Simulation summary

the second intermediate in the aqueous cleavage of the Si-N bond of Si(NH2)3-N(SiH3)2 (a cluster model of silicon nitride) by H2PO4⁻, 3 further explicit waters, etchant at 1 mol/L, associative path; at this point: adduct by ωB97M-V/SMD//B3LYP-D4 → Si-N Wiberg bond order (bond to the leaving group) 0.38, IAO net charge q(Si) of the central atom 1.72 e, net atomic charge of the leaving N from IAO population analysis -1.11 e, Wiberg bond order (WBO) of the new silicon–oxygen bond 0.66
amorphous ternary oxide containing indium and gallium in a mole ratio of 2 to 1, 24 Ga atoms, defect-free, quenched sample 1 by r2SCAN meta-GGA (remark: not checked against measurements; a learned potential made the glass) → rms deviation of per-atom initial-state Ga 1s shifts from their mean 0.18 eV, minimum initial-state Ga 1s binding energy shift relative to the mean -0.34 eV, largest upward shift of the Ga 1s core-level binding energy from its site-averaged value (initial-state model) 0.32 eV
bare Co(0001) slab, F atom (bonded to 3 Co of the surface; one of 2 alike) of reacted F2 (split into 2 × F (on Co)), coverage 1.19 per nm² by RPBE ΔSCF on r2SCAN+rVV10 geometries (remark: its lab check passed, but had no case like this; other products may be lower) → Fermi-referenced F 1s XPS binding energy calibrated to a single measured peak 683.76 eV
gas-phase reaction GeCl4(PMe3) → GeCl4 + PMe3 by CCSD(T)//PBE0-D3(BJ) (remark: not checked against measurements) → bond-breaking enthalpy at 298 K 25.1 kJ/mol
WC [P-6m2, No. 187], magnesium diffusion by exchange with a vacancy, on W's site, paired with a vacancy of W, rich limits set by the pure elements or spontaneous vacancies, ignoring other compounds by PBEsol on r2SCAN geometries (remark: the same calculation in r2SCAN missed its lab check; may not be converged with the cell's size; diffusion in real samples may be far faster) → activation energy for diffusion including vacancy formation in the tungsten-rich limit 9.54 eV, activation energy for diffusion including vacancy formation in the carbon-rich limit 9.05 eV
the gas-phase ion-pair formation e⁻ + SbCl2Br → SbCl2⁺ + Br⁻ + e⁻ by PBE0-D3(BJ)//ωB97X-D3(BJ) (remark: not checked against measurements) → thermochemical threshold E_th(0 K) 7.89 eV
gaseous Mn(nacnac)2, nacnac: N,N'-dimethyl-2,4-pentanediiminato by ωB97M(2)//PBE0-D3(BJ) → energy of the quartet relative to the sextet 52.6 kJ/mol
vapor-phase elimination of atomic Br from SbFBr2 to give SbFBr by B2GP-PLYP-D3(BJ)//ωB97X-D3(BJ) (remark: not checked against measurements) → bond dissociation energy at 0 K 2.87 eV
SiCl4 on Si(100)-(2×1) where every dimer carries one OH on one atom and one H on the other, the OH always on the same side of the row, coverage 0.85 per nm², intact by rev-vdW-DF2//r2SCAN+rVV10 (remark: not checked against measurements) → E_ads (negative for stable adsorption) -0.34 eV
monoclinic ZrO2 [P21/c, No. 14], substitutional iron on the zirconium site (FeZr), charge +2, spin 3, about C1 symmetry by DD-PBE0 on HSE06 geometries → total spin population on the Fe atoms 3.54 electrons, total spin population on the O atoms 2.50 electrons, total spin population on the Zr atoms -0.03 electrons
gas-phase EI fragmentation CHF=CF + e⁻ → [H]⁺ + C2F2 + 2e⁻, parent molecule: 1,2-difluorovinyl radical by PBE0-D3(BJ)//ωB97X-D3(BJ) (remark: not checked against measurements) → thermochemical threshold E_th(0 K) 16.43 eV
hydroxylated monoclinic HfO2(-111), with 2.3 terminal OH and 2.3 bridging OH per nm², surface O atom (bonded to Hf, and to Hf of the adsorbate; level with the adsorbate-free surface's top heavy atom) beside the adsorbed product of the step O-H* + O-HfBr3* → (O)2HfBr2* + HBr (earlier: HfBr4 binds at O-H and loses Br as HBr), coverage 0.76 per nm² by r2SCAN on r2SCAN+rVV10 geometries (remark: the product may have lower forms) → O Bader charge (ground state) -1.19 e, QTAIM charge of O in the presence of the core hole, including the hole's charge -0.72 e
SiBr3N(CH3)2* on Si-terminated Mo5Si3(110) by rev-vdW-DF2 (remark: this method missed its lab check) → adsorption energy (negative values indicate binding) -0.67 eV, formation energy relative to CH4(g), NH3(g), SiH4(g), HBr(g) and H2(g) -1.62 eV
zinc-blende CdS [F-43m], W on Cd's site by HSE06 hybrid DFT → W–S nearest-neighbour bond length for charge +1 2.38 Å, displacement of W from the lattice site in charge state +1 0.06 Å
one Zn atom on a free-standing pristine HfSe2 monolayer with the octahedral 1T structure, where it lands by r2SCAN+rVV10 (remark: this method missed its lab check) → distance of the atom from the monolayer mid-plane 4.04 Å
the gas-phase dissociative electron attachment e⁻ + EtCHO → C2H5 + HCO⁻, parent molecule: propanal by CCSD(T)//ωB97X-D3(BJ) (remark: not checked against measurements) → thermochemical threshold E_th(0 K) 3.22 eV
α-cristobalite SiO2(101) surface with 4.9 single silanols/nm², etch step (*O)3GeF + H2O(g) → (*O)2GeF(OH) + *OH (H2O breaking the Ge-O back bond; Ge in place of the reacting Si atom), 1.63 nm² cell by HSE06-D3(BJ)//r2SCAN+rVV10 with a CCSD(T) cluster correction (remark: not checked against measurements) → ΔE_ads prior to reaction (< 0 when bound) -0.66 eV, E_rxn (product minus isolated reactants) 0.07 eV
β-Si3N4 [P63/m], interstitial Fe, charge 0, spin 1, about S6 symmetry, nucleus: Si with 4 N at 1.73 to 1.74 Å, 3.46 Å from the atom with the most spin, mean of 6 alike by r2SCAN on HSE06 geometries → Voronoi spin population of the atom -0.003 electrons
GaN (P63mc) with Zn on 6.25% of the Ga sites (2.7×10²¹ cm⁻³), periodic array of neutral dopants, at the undoped r2SCAN lattice, no spin-orbit coupling by r2SCAN meta-GGA (remark: not checked against measurements) → Zn share of the CB edge 1.4 %, conduction band edge spin splitting (minority minus majority) 0.016 eV
gaseous Mo(SiH3)Cp(CO)2 by ωB97X-D3(BJ) → dipole moment μ 3.51 D
180° domain wall of (110) orientation in Hf0.5Zr0.5O2 in its polar orthorhombic Pca2_1 structure, with the tetragonal pattern kept and the polar layers shifted by half a cell, cations ordered in planes that alternate along b by r2SCAN meta-GGA (remark: not checked against measurements) → σ_DW 360.9 mJ/m², domain-wall migration barrier for a one-step shift of the whole wall, with O staying in its cation tetrahedron 21.4 mJ/m², polarization change across the domain wall, O staying in its cation tetrahedron 104.1 μC/cm²
SiI3(ads) → SiI2(ads) + I(ads) on Ni-terminated δ-Ni2Si(100) (axes b < a < c) by harmonic transition-state theory on RPBE//rev-vdW-DF2 (remark: no saddle was found on the path) → decadic logarithm of the forward rate coefficient in s⁻¹ at 200 °C 13.0, decadic logarithm of the forward rate coefficient in s⁻¹ at 300 °C 13.1, decadic logarithm of the forward rate coefficient in s⁻¹ at 400 °C 13.1
the gas-phase reaction MoOCl4 + Si(NH2)(OSiH3)3 → MoO(NH2)Cl3 + SiCl(OSiH3)3, second reactant: a molecular model of an amino group on oxide; surface modeled: silicon oxynitride by PBE0-D3(BJ)//ωB97X-D3(BJ) (remark: not checked against measurements) → H(products) − H(reactants) at 298 K -9.8 kJ/mol
amorphous In-Ga oxide (In:Ga = 3:1), O atom (bonded to 4 In; to 4 In and 1 Ga without the defect; 3.04 Å from the defect) at interstitial H (charge -1; as a hydroxyl; nearest metals Ga at 2.5 Å, Ga at 2.5 Å, In at 2.5 Å, In at 2.6 Å and In at 2.7 Å) by LAK on r2SCAN geometries (remark: such values missed their lab check; a learned potential made the glass; metals trap two of the electrons, and in HSE06 such forms are almost never as stable as charge +1) → nuclear quadrupole coupling constant C_Q of ¹⁷O 3.87 MHz
reaction 2 Ni(tmeda)Cl2(g) + 7 Al(CH3)3(g) → Ni2Al3(s) + 4 Al(CH3)2Cl(g) + 2 tmeda(g) + 13 CH3(g), tmeda: tetramethylethylenediamine by ωB97M(2) with measured sublimation enthalpies and rev-vdW-DF2's formation energy of the solid (remark: the same calculation in ωB97M-V missed its lab check) → reaction enthalpy at 298 K 17.80 eV
RuAl [Pm-3m, No. 221] by r2SCAN meta-GGA (remark: not checked against measurements; uses lower magnetic states in which it wasn't relaxed) → Schottky defect formation energy per formula unit, non-interacting defects 4.89 eV, energy to form two complementary antisites, unbound and far apart 1.92 eV, Ru Frenkel pair formation energy for well-separated defects 6.75 eV, Al Frenkel pair formation energy for well-separated defects 8.88 eV
amorphous In-Ga-Zn oxide (In:Ga:Zn = 4:1:1), O atom (bonded to 3 In; 3.60 Å from the defect) at interstitial H (charge -1; as a hydroxyl; nearest metals In at 2.3 Å, Zn at 2.4 Å, In at 2.6 Å, In at 2.7 Å and In at 3.4 Å) by r2SCAN meta-GGA (remark: not checked against measurements; a learned potential made the glass; it may ionize in a larger cell; metals trap two of the electrons, and in HSE06 such forms are almost never as stable as charge +1; includes a lasting rearrangement of the glass; without the cell's charged background, about 0.2 eV higher per unit of positive charge; with the core hole its sign may differ) → initial-state O 1s core-level binding energy shift relative to the O average in the defect-free film -0.26 eV, defect-induced initial-state shift in the O 1s binding energy of the same atom 0.10 eV
5-atom nickel nucleus on the clean NiAl(110) surface, lowest form found, unreacted with the surface by RPBE (remark: the same calculation in r2SCAN+rVV10 missed its lab check) → energy released per atom when isolated adatoms aggregate into the cluster (positive if exothermic) 0.30 eV, energy per atom relative to the bulk metal 0.60 eV, binding energy per atom relative to free atoms (positive = bound) 3.53 eV, splitting energy into 3-atom + 2-atom adsorbed clusters 0.84 eV
wurtzite GaN alloyed with Mg at 4.17% of the metal sites and O at 4.17% of the non-metal sites, stress-free, one quasi-random Ga46Mg2N46O2 cell by DFT (PBEsol) (remark: not checked against measurements) → thickness-mode electromechanical coupling coefficient kt² 1.7 %
α-Al2O3(0001)-supported Ti_4 cluster (bare support), lowest form found, unreacted with the surface by DFT (PBEsol) (remark: the same calculation in r2SCAN+rVV10 missed its lab check; the flat form isn't level) → energy released per atom when isolated adatoms aggregate into the cluster (positive if exothermic) 0.99 eV, reaction energy for cluster(N) → cluster(N−1) + isolated adatom, all adsorbed 1.43 eV, energy per atom relative to the bulk metal 1.22 eV, binding energy per atom relative to free atoms (positive = bound) 4.61 eV, splitting energy into 2-atom + 2-atom adsorbed clusters 1.34 eV
Al [Fm-3m, No. 225], N-S pair, with N interstitial and S substituting off-center for Al,, 108-site supercell, 4.54 Å apart, sharing no host neighbours, N beside 4 Al, S beside 3 Al by r2SCAN meta-GGA (remark: not checked against measurements; may include binding to the vacancy beside S; may not be converged with the k-mesh) → binding energy (positive for attraction) 0.066 eV
amorphous form of InGaZnO4, Zn atom (with a share of the trapped electrons; neighbours O at 1.96, 2.02 and 2.05 Å; nearest metal Ga at 2.34 Å; 2.4 Å from the defect) at interstitial H (charge -1; as a hydroxyl; nearest metals Zn at 2.4 Å, Zn at 2.5 Å, Zn at 2.6 Å, In at 2.6 Å and Ga at 2.8 Å) by r2SCAN ΔSCF (remark: not checked against measurements; a learned potential made the glass; it may ionize in a larger cell; metals trap two of the electrons, and in HSE06 such forms are almost never as stable as charge +1; without the cell's charged background, about 0.2 eV higher per unit of positive charge) → E_B(Zn 2p) − ⟨E_B(Zn 2p, defect-free film)⟩ -0.35 eV